Computed values

Crystal & Space group & Method & Softest optical mode frequency at q = 0 (negative if unstable) [1/cm] \\
\hline
Be2Cd3STe4 & R3m & DFT (PBEsol) & -74.49 \\